Computed values

2H-AlN, pair made of Ge at the Al position and Sc at the Al position, in its lowest form at each charge by HSE06 hybrid DFT (remark: not checked against measurements) => min eig(Pij), elastic dipole tensor, q = +1, EF − E_VBM = 0 (positive for expansion) 7.4 eV, intermediate principal component of the defect elastic dipole in charge state +1, Fermi energy at the valence-band maximum, positive for a defect that expands the host 8.7 eV, largest elastic dipole eigenvalue at charge +1, Fermi energy at the valence-band maximum (positive if the lattice expands) 13.1 eV
4H-SiC, pair made of a C antisite on the Si site and N at the C position, in its lowest form at each charge by HSE06 hybrid DFT (remark: not checked against measurements) => min eig(Pij), elastic dipole tensor, q = +1, EF − E_VBM = 0 (positive for expansion) -22.9 eV, intermediate principal component of the defect elastic dipole in charge state +1, Fermi energy at the valence-band maximum, positive for a defect that expands the host -16.6 eV, largest elastic dipole eigenvalue at charge +1, Fermi energy at the valence-band maximum (positive if the lattice expands) 1.9 eV